crystal & case & functional & remark & result \\
\hline
isolated slab with 8 metal-atom layers built from bulk ferroelectric Pca21 HfO$_2$ in the (101) orientation & polar axis: c, cell: 1x2 (73 Å²), adsorbates: OH⁻ (positive face) and H⁺ (negative face), pairs per cell: 3 & r2SCAN+rVV10 & not checked against measurements & ⟨q$_{Bader}$⟩ of cations in cation layer 1 (numbered from the surface that P points to) 2.62 e; ⟨q$_{Bader}$⟩ of cations in cation layer 2 (numbered from the surface that P points to) 2.65 e; ⟨q$_{Bader}$⟩ of cations in cation layer 3 (numbered from the surface that P points to) 2.66 e; ⟨q$_{Bader}$⟩ of cations in cation layer 4 (numbered from the surface that P points to) 2.66 e; ⟨q$_{Bader}$⟩ of cations in cation layer 5 (numbered from the surface that P points to) 2.66 e; ⟨q$_{Bader}$⟩ of cations in cation layer 6 (numbered from the surface that P points to) 2.66 e \\
freestanding Hf$_{0.5}$Zr$_{0.5}$O$_2$ membrane with (110) faces and 6 cation layers, derived from the tetragonal P42/nmc polymorph & indexed using lattice parameters 3.6, 3.6 and 5.2 Å, alternating planes of hafnium and zirconium, uptake of 1 NH$_3$ per 26 Å² cell on each face & r2SCAN+rVV10 & not checked against measurements; it may have no barrier to the lower form; only metastable & mean QTAIM charge of the cations in cation plane 1 from the surface (top and bottom averaged) 2.62 e; mean QTAIM charge of the cations in cation plane 2 from the surface (top and bottom averaged) 2.67 e; mean QTAIM charge of the cations in cation plane 3 from the surface (top and bottom averaged) 2.67 e \\
a free-standing (001) film of 6 cation layers cut from tetragonal (P42/nmc) ZrO2 & indexed on a 3.6 × 3.6 × 5.2 Å cell, 2×1 cell, bare & r2SCAN+rVV10 & not checked against measurements & mean QTAIM charge of the cations in cation plane 1 from the surface (top and bottom averaged) 2.60 e; mean QTAIM charge of the cations in cation plane 2 from the surface (top and bottom averaged) 2.67 e; mean QTAIM charge of the cations in cation plane 3 from the surface (top and bottom averaged) 2.68 e \\
a free-standing (001) film of 7 cation layers cut from rutile (P42/mnm) TiO2 & bare & r2SCAN+rVV10 & not checked against measurements & mean QTAIM charge of the cations in cation plane 1 from the surface (top and bottom averaged) 2.22 e; mean QTAIM charge of the cations in cation plane 2 from the surface (top and bottom averaged) 2.34 e; mean QTAIM charge of the cations in cation plane 3 from the surface (top and bottom averaged) 2.32 e; mean QTAIM charge of the cations in cation plane 4 from the surface (top and bottom averaged) 2.34 e \\